{"compound": "ordered Ta0.5Nb0.5N", "space_group": "No. 6", "system": "+2% (001) biaxial strain", "method": "DFT-PBE", "electronic density of states near the Fermi level (within about 0.4 eV) [states/eV per atom]": 0.082, "E_strained − E_unstrained [meV per atom]": 18.82, "average in-plane stress (tensile positive) [GPa]": 13.67}
{"compound": "GdB12", "space_group": "No. 225", "system": "uniaxial strain ∥ [110]: +1%", "method": "DFT-PBEsol", "electronic density of states near the Fermi level (within about 0.4 eV) [states/eV per atom]": 0.088, "spin polarization P close to the Fermi level [%]": -18.04, "largest on-site spin moment [μ_B]": 6.717, "E_strained − E_unstrained [meV per atom]": 1.154, "uniaxial stress σ (positive in tension) [GPa]": 4.733}
{"compound": "Ti2Nb3CrN6", "space_group": "No. 8", "method": "WC", "electronic density of states near the Fermi level (within about 0.4 eV) [states/eV per atom]": 0.494, "spin polarization P close to the Fermi level [%]": 8.32, "largest on-site spin moment [μ_B]": 2.236}
{"compound": "Sn3ZrSe6Te2", "space_group": "Pm", "method": "PBE+D3(BJ)", "electronic density of states near the Fermi level (within about 0.4 eV) [states/eV per atom]": 0.303}
{"compound": "BaCuFeAs2", "space_group": "F222", "method": "RPBE", "electronic density of states near the Fermi level (within about 0.4 eV) [states/eV per atom]": 0.374, "largest on-site spin moment [μ_B]": 2.875}
{"compound": "Mn2CoNi", "space_group": "No. 47", "method": "DFT-r2SCAN", "electronic density of states near the Fermi level (within about 0.4 eV) [states/eV per atom]": 0.795, "spin polarization P close to the Fermi level [%]": -43.41, "largest on-site spin moment [μ_B]": 3.470}
{"compound": "Li3FeN2", "space_group": "Ibam", "system": "at 12 GPa", "method": "DFT-PBE", "electronic density of states near the Fermi level (within about 0.4 eV) [states/eV per atom]": 0.355, "spin polarization P close to the Fermi level [%]": -30.05, "largest on-site spin moment [μ_B]": 0.548}
{"compound": "NbW3S4Se4", "space_group": "No. 6", "method": "LAK", "electronic density of states near the Fermi level (within about 0.4 eV) [states/eV per atom]": 0.223}